With r2SCAN+rVV10, we obtain for GaCl3 adsorbed on a full inhibitor layer of butanethiol (bound by BuSH → C4H9S* + ½ H2; 5.9 per nm²) on Mo (110), bare (1.54 nm² cell) a shortest distance from the molecule's Ga to an inhibitor's H of 2.33 Å, a Ga height of the precursor above the pristine layer's top heavy atom of 2.5 Å and a total Bader charge of the adsorbed molecule of -0.04 e.

With r2SCAN+rVV10//rev-vdW-DF2, we obtain for TiCpCl3 adsorbed on N/Ti-terminated TiN(100) (remark: the same calculation in rev-vdW-DF2 missed its lab check) an adsorption energy, with more negative values meaning stronger binding of -2.55 eV and a formation energy referenced to solid Ti and gas-phase CH$_4$, HCl and H$_2$ of -0.98 eV.

Calculations on the reaction SiClN(CH3)2* → N(CH3)2* + SiCl* on Si-terminated C49-TiSi2(021) (axes a < c < b) with r2SCAN+rVV10//rev-vdW-DF2 (remark: the same calculation in rev-vdW-DF2 missed its lab check) yield an activation barrier relative to the adsorbed reactant of 0.33 eV.

Calculations on an O atom (bonded to 2 In, 1 Ga and 1 Zn at 1.82 to 2.45 Å) in a-In–Ga–Zn–O with cation ratio In:Ga:Zn = 5:1:6 (defect-free, quenched sample 4) with HSE06 on r2SCAN geometries (remark: such values missed their lab check; a learned potential made the glass) yield a NQCC C_Q for ¹⁷O of 4.25 MHz.

With ωB97M-V//ωB97X-D3(BJ), we obtain for the gas-phase dissociative electron attachment e⁻ + MoO2Cl(NEtMe) → MoO2(NEtMe)⁻ + Cl (remark: not checked against measurements; far from the other functionals) a thermochemical reaction threshold ΔE(0 K) of 2.61 eV.

With rev-vdW-DF2, we obtain for the W(110) surface reaction step AlH$_3$Cl(s) + WCl$_4$(s) → WHCl$_4$(s) + AlH$_2$Cl(s), with (s) denoting an adsorbed surface species (remark: this method puts whole depositions too far uphill) a reaction energy with each species adsorbed separately of 0.10 eV.

Calculations on Li on Hf's site in monoclinic HfO2 (P21/c) (net spin 2 μB at charge +1 and 1 μB at charge 0) with DD-r2SCAN (remark: the same atoms are lower as another defect; the host also self-traps holes; from an extrapolated curve; such barriers missed their lab check, and real ones can be far lower) yield a classical hole-capture energy barrier from the crossing of the configuration-coordinate curves, initial charge 0 of 0.02 eV and a ΔE$_b$ for h⁺ capture (Marcus), initial charge state 0 of 0.02 eV.

With LAK on r2SCAN geometries, we obtain for an In atom (neighbours O at 2.14, 2.14, 2.15, 2.18 and 2.22 Å; nearest metal Zn at 3.02 Å; 4.5 Å from the defect) at an O vacancy (charge +1; the missing O was bonded to 3 In and 1 Zn; nearest metals In at 2.1 Å, In at 2.3 Å, Zn at 2.6 Å, In at 2.7 Å and Zn at 2.9 Å) in a-In–Ga–Zn–O with cation ratio In:Ga:Zn = 3:1:1 (remark: a learned potential made the glass; it may ionize in a larger cell; this form is never the stable one in HSE06) an integrated s spin density within the atom's PAW sphere of 0.005 electrons, a p component of the local spin magnetization in the PAW sphere of 0.000 electrons and a local d spin magnetization in the PAW sphere of 0.000 electrons.

Calculations on H$_2$S on Si(100)-(2×1) where every dimer carries one NH$_2$ on one atom and one H on the other, the NH$_2$ always on the same side of the row (coverage 0.85 per nm², intact) with rev-vdW-DF2//r2SCAN+rVV10 (remark: not checked against measurements) yield an E$_{ad}$ (negative values indicate attraction to the surface) of -0.33 eV.

With r2SCAN+rVV10, we obtain for polar orthorhombic (Pca21) HfO$_2$ with Er on 6.25% of the cation sites and compensating vacancies on 1.56% of the O sites ((001) film at +2% biaxial strain, one quasi-random Hf30Er2O63 cell, single domain, axis 1 the long one and 3 along the polarization as counted from fluorite) (remark: not checked against measurements) a C$_{11}$ of 266 GPa, a C$_{22}$ of 370 GPa, a C$_{33}$ of 357 GPa, a C$_{23}$ of 110 GPa, a C$_{13}$ of 76 GPa and a C$_{12}$ of 84 GPa.

With DFT-r2SCAN, we obtain for F occupying the oxygen site in a-InGaZnO$_4$ (at an O site originally bonded to Ga at 1.84 Å, Ga at 1.88 Å, Zn at 2.03 Å) (remark: a learned potential made the glass; not checked against measurements; one site in one model; in a larger cell the conduction band may take its electrons; includes a lasting rearrangement of the glass) a transition level ε(-1/+1) measured down from the CBM of -1.20 eV.

Calculations on the Sb$_{Si}$ defect in α-quartz SiO$_2$ (P3$_2$21, No. 154) (in its lowest form at each charge) with DD-r2SCAN (remark: not checked against measurements) yield a defect relaxation volume for q = 0 of 16.0 Å³.

Calculations on an O vacancy near the interface of amorphous HfO$_2$ on single-layer WSe$_2$ (2.0 Å into the amorphous HfO2 from interface 1, total charge +1, reaction: H in the O vacancy → the vacancy + H on a nearby anion) with HSE06+D3(BJ) (remark: one path at one site in one model; not checked against measurements) yield a forward reaction barrier of 2.72 eV, a reverse activation energy of 0.48 eV and a reaction energy, ΔE of 2.24 eV.

With vdW-DF2, we obtain for CF$_4$ on p(2×2)-O/Ir(111), 0.25 ML O in fcc hollows (coverage 0.98 per nm², intact) (remark: not checked against measurements) an E$_{ad}$ (negative values indicate attraction to the surface) of -0.21 eV.

Calculations on N on Te's site beside a vacancy of Te across the layer in free-standing monolayer 2H-MoTe2 with DFT-HSE06 (remark: a lower bound, as the guest's own compounds aren't counted; not checked against measurements) yield an E^f(q = 0) at the Mo-rich limit, N chemical potential set by gaseous N$_2$ of 1.42 eV and an E^f(q = 0) at the Te-rich limit, N chemical potential set by gaseous N$_2$ of 2.42 eV.

Calculations on layered hexagonal Al$_{0.75}$Sc$_{0.25}$N (layers constrained to be planar) doped with 6.25% Ca on the cation sublattice and charge-compensated by 2.08% vacancies on the N sublattice (stress-free, one quasi-random Al33Sc12Ca3N47 cell) with r2SCAN+rVV10 yield an effective number of nearest neighbors of N of 4.3 and an average length of bonds to N of 2.000 Å.

With r2SCAN+rVV10, we obtain for polar orthorhombic (Pca21) ZrO$_2$ with Sc on 6.25% of the cation sites and compensating vacancies on 1.56% of the O sites ((001) film at -2% biaxial strain, one quasi-random Zr30Sc2O63 cell, single domain, axis 1 the long one and 3 along the polarization as counted from fluorite) (remark: not checked against measurements; functionals disagree widely) a d$_{33}$,f along the film normal of -1.85 pm/V.

With RPBE, we obtain for a single Cu adatom on Cu(100) with Ag in a quarter of its top layer (remark: not checked against measurements; the added element's arrangement is assumed) a lowest hopping diffusion barrier of 0.530 eV and an exchange diffusion barrier with a surface atom of 0.447 eV.

Calculations on an O vacancy with added S near the interface of amorphous Al2O3 on amorphous InGaZnO4 (0.4 Å into the amorphous Al2O3 from interface 2) with DFT-r2SCAN (remark: one site in one model; one charge is only metastable; the glass itself may hold the carrier; includes a wider rearrangement of the stack; the same calculation in HSE06 missed its lab check) yield a +2/0 CTL referenced to the VBM of amorphous InGaZnO$_4$ of 1.72 eV.

With DFT-r2SCAN, we obtain for interstitial Co in α-Al2O3 (R-3c) (net spin 1 μB at charge 0 and 0 μB at charge -1) (remark: one charge is never the lowest (negative U); a lower electronic state was found; such barriers missed their lab check, and real ones can be far lower) a classical activation energy for electron capture at charge 0, from the CC diagram of 0.27 eV, an activation barrier for capture of an electron at charge 0, Marcus model of 0.10 eV and a ΔE$_b$ for h⁺ capture (Marcus), initial charge state -1 of 2.35 eV.

Calculations on an ordered monolayer of the thiol C4H10S (R-SH → RS* + H*, R = butyl, H* on a surface anion) on bare rutile TiO2(110) (5.23 molecules per nm², 2 per cell) with rev-vdW-DF2 (remark: this kind of calculation missed its lab check; sensitive to the slab's thickness; such changes were mostly too negative; not every molecule is bonded to the surface; protons moved, so the layer isn't quite the equation's product) yield a coating-induced work function change Δφ from the vacuum level shift under flat-band conditions of -0.97 eV.

Calculations on HfCl4 adsorbed on a full inhibitor layer of 3-hexyne (bound by hexyne + H* → C6H11*; 2.7 per nm²) on amorphous MoO$_3$ with 4.1 OH/nm² (model of the native oxide on Mo) (1.46 nm² cell) with transition-state theory on r2SCAN+rVV10 (remark: not checked against measurements; one patch of a glass that a learned potential made; with estimated vibrations) yield an Arrhenius desorption activation energy of the intact molecule at 250 °C of 0.99 eV, a log10(ν$_{des}$ / s⁻¹) for desorption of the intact molecule at 250 °C of 17.8, a log10(k$_{des}$/s⁻¹) for molecular desorption at 150 °C of 6.0, a log10(k$_{des}$/s⁻¹) for molecular desorption at 250 °C of 8.3 and a log10(k$_{des}$/s⁻¹) for molecular desorption at 350 °C of 9.8.

With PBE0-D3(BJ)//ωB97X-D3(BJ), we obtain for the gas-phase dissociative electron attachment e⁻ + WO2Et2 → W(O)Et2⁻ (rearranged) + O (remark: not checked against measurements) a thermochemical reaction threshold ΔE(0 K) of 5.35 eV.

With r2SCAN with semicore states, we obtain for a Zn atom (bonded to 4 O at 1.95 to 2.02 Å) (the lower in coupling of 2 such) in a-In-Zn-O (cation ratio In:Zn = 1:3) (defect-free, quenched sample 2) (remark: such values missed their lab check; a learned potential made the glass) a ⁶⁷Zn quadrupolar coupling constant C_Q of -15.3 MHz.

Calculations on the S$_{O}$ defect in periclase (MgO) (neutral, 1e20 defects/cm³) with HSE06 (partly with r2SCAN force constants) + T-matrix and Boltzmann transport (remark: the same calculation in r2SCAN missed its lab check) yield a decrease in the lattice contribution to the thermal conductivity at 300 K of 21 % and a defect contribution to the thermal resistivity at 300 K of 4.9 m K/kW.

With ωB97M(2)//PBE0-D3(BJ), we obtain for the gas-phase reaction Zr(NiPr2)(OMe)3 → Zr(NHiPr)(OMe)3 + propene (remark: not checked against measurements) an enthalpy of activation at 298 K (one step) of 273.4 kJ/mol.

Calculations on the aqueous reaction HF + SiHBr(SiH3)2 → HBr + SiHF(SiH3)2 (undissociated molecules at 1 mol/L in pure water, no explicit solvent) with LC-ωPBE-D3(BJ)/SMD//B3LYP-D4 (remark: checked against only a few measurements; the continuum hydrates HF too weakly) yield a Gibbs free energy change for the reaction at 25 °C of -8.8 kJ/mol.

With transition-state theory on optB88-vdW//r2SCAN+rVV10, we obtain for the reaction F* + aniline → NHPh* + HF on a-Si$_3$N$_4$ with 4.3 F/nm² and 4.3 NH/nm² (1.16 nm² cell, gas at 10 Pa) (remark: r2SCAN+rVV10 missed its lab check on sticking probabilities; its edge-sharing tetrahedra may be unusually reactive; one patch of a glass that a learned potential made; the slab has a lower form; with estimated vibrations) a base-10 logarithm of the per-site net rate in s⁻¹ at 150 °C, assuming no competing reactions of -8.4, a base-10 logarithm of the per-site net rate in s⁻¹ at 250 °C, assuming no competing reactions of -7.0, a base-10 logarithm of the per-site net rate in s⁻¹ at 350 °C, assuming no competing reactions of -6.1 and a base-10 logarithm of the per-site net rate in s⁻¹ at 450 °C, assuming no competing reactions of -5.4.

With r2SCAN + defect scattering theory, we obtain for the Al$_{Ag}$ defect in Ag (Fm-3m, No. 225) a dilute-limit defect resistivity per at.% of 2.18 μΩ cm per at.%.

With r2SCAN with HSE06 band edges, we obtain for the P$_{Li}$ defect in ferroelectric LiTaO$_3$ (with the pure elements as reservoirs) (remark: not checked against measurements) a defect formation energy at mid-gap of 0.97 eV and a favored charge state for the Fermi level at the gap center of 4 e.

Calculations on Si-Si bond cleavage in SiH$_2$F-SiH$_3$ (a cluster model of silicon) by OH⁻ in aqueous solution (3 further explicit waters, etchant at 1 mol/L, associative path) with LC-ωPBE-D3(BJ)/SMD//B3LYP-D4 (remark: this method missed its lab check) yield a ΔG of the reactant complex vs. separated reactants (25 °C) of 40.5 kJ/mol, a free energy of intermediate 1 (adduct) at 25 °C with respect to the separated reactants of -17.2 kJ/mol, a ΔG(TS2, Si–Si cleavage) vs. separated reactants at 25 °C of 15.2 kJ/mol, a relative Gibbs energy ΔG of INT2 (bond cleaved, incoming group bound to the central atom, 25 °C, separated reactants as zero) of 10.4 kJ/mol and a relative free energy of the product complex (PC) at 25 °C, with the sum of the isolated reactants set to zero of -107.3 kJ/mol.

Calculations on RuCl2(CO)3 + AlH3 → RuHCl(CO)3 + AlH2Cl (gas-phase ligand exchange) with transition-state theory with Eckart tunneling on ωB97M-V//ωB97X-D3(BJ) (remark: not checked against measurements; in ωB97M-V at 300 °C it's limited by collisions, so only an upper bound; overstated, as the saddle lies below the reactants; the pair may be trapped as a complex) yield a log₁₀ reaction probability per collision (100 °C, high-pressure limit) of 0.0, a log₁₀ reaction probability per collision (200 °C, high-pressure limit) of 0.0, a log₁₀ reaction probability per collision (300 °C, high-pressure limit) of 0.0 and a log₁₀ reaction probability per collision (400 °C, high-pressure limit) of 0.0.